DFT results

Within r2SCAN-D4//ωB97X-D3(BJ), the homogeneous gas-phase protolytic reaction between MoOCl4 and CH3CH2OH producing MoO(CH3CH2O)Cl3 and HCl (remark: the same calculation in ωB97M-V missed its lab check on activation energies) is found to have an enthalpy barrier at 298 K with respect to the free reactants on the singlet potential energy surface of -15.2 kJ/mol.

the insertion reaction GeCl4 + SiHCl → GeCl3SiHCl2 in the gas phase was studied in PBE0-D3(BJ)//ωB97X-D3(BJ) (remark: the same calculation in ωB97M-V missed its lab check on activation energies), where its enthalpy barrier at 298 K with respect to the free reactants on the singlet potential energy surface equals -15.2 kJ/mol.